{"formula": "V4MoC4", "sg": "I4/m", "xc": "PBEsol", "lowest optical phonon frequency at Γ (imaginary shown as negative) [cm^-1]": 145.6}
{"formula": "Fe7Al2", "sg": "P-3m1", "case": "+3.6% biaxial strain in the (0001) plane, other dimensions held", "xc": "MACE-MPA-0 (machine-learned potential)", "remark": "without LO-TO splitting", "highest Γ-point phonon frequency [cm^-1]": 310}